{"formula": "orthorhombic PbAuPd", "sg": "Cmcm, No. 63", "case": "(010) face", "xc": "the study of adsorption in HSE06 (starting from r²SCAN's structures)", "adsorption energy E_ads of C at the HSE06 level [eV]": 4.851, "CH₃ adsorption energy (HSE06) [eV]": 1.60, "atomic carbon adsorption energy minus CH₃ adsorption energy with the HSE06 hybrid functional [eV]": 3.25}
{"formula": "antifluorite Li₂O", "case": "(111) face", "xc": "the study of adsorption in HSE06 (starting from r²SCAN's structures)", "adsorption energy E_ads of C at the HSE06 level [eV]": 5.35}